Formula & Space group & Case & Functional & Remark & Result \\
\hline
zinc-blende boron nitride & - & pair made of Fe substituting for B and a vacant B site, ground-state configuration along the migration path & r2SCAN meta-GGA & not checked against measurements & trace of the relaxation volume tensor for q = -3, E$_{F}$ at the VBM 10.3 Å3; Ω$_{rel}$ for q = -3 with E$_{F}$ at the conduction-band minimum 8.7 Å3 \\
bixbyite indium(III) oxide & Ia$\bar{3}$ & Si substituting for O, net charge +4, off-centre Si in the optimised geometry, akin to an interstitial with an adjacent vacancy & HSE06 hybrid DFT & - & minimum silicon–oxygen separation within the combined coordination environment of Si and its starting site 1.61 Å; longitudinal spring constant between silicon and its nearest oxygen atom among the neighbors of its relaxed and initial positions 27.8 eV/Å²; Si–O distance for the 2nd nearest O atom among the neighbors of Si and of its initial site 1.63 Å; spring constant for stretching between silicon and the 2nd closest oxygen atom adjacent to it or to its initial position 25.6 eV/Å²; silicon–oxygen separation (3rd closest O atom neighbouring Si or its initial position) 1.63 Å; longitudinal spring constant between silicon and its 3rd nearest oxygen atom among the neighbors of its relaxed and initial positions 24.3 eV/Å² \\
amorphous In-Ga-Zn oxide (In:Ga:Zn = 1:1:4) & - & O atom (bonded to 1 Ga and 2 Zn; 3.12 Å from the defect) at an O vacancy (charge 0; the missing O was bonded to 4 Zn; nearest metals Zn at 1.6 Å, Zn at 1.7 Å, Zn at 1.8 Å, Zn at 1.8 Å and Ga at 3.5 Å) & r2SCAN meta-GGA & not checked against measurements; a learned potential made the glass; with the core hole its sign may differ & O 1s binding energy shift in the initial-state approximation, relative to the O mean in the pristine film 0.18 eV; O 1s BE shift (initial state only, same atom, defective minus pristine) 0.02 eV \\
hydroxyl-covered monoclinic HfO$_{2}$($\bar{1}$11) with OH densities of 2.3 nm⁻² (terminal) and 2.3 nm⁻² (bridging) & - & surface Hf atom (bonded to 6 O, and to Cl of the adsorbate; 1.8 Å below the adsorbate-free surface's top heavy atom) beside intact adsorbed SiMe2Cl2, adsorbed at an areal density of 0.76/nm² & PBEsol ΔSCF on r2SCAN+rVV10 geometries & its lab check passed, but had no case like this; partly dissociated, with a bond stretched by over 18%; its calibration, in a metal, may not carry over; at best metastable, as a reacted form is lower; less sure for a transition metal in a compound & E$_{B}$(Hf 4f7/2) (adsorbate-free surface E$_{vac}$ = 0, calibrated to one experimental line) 21.04 eV \\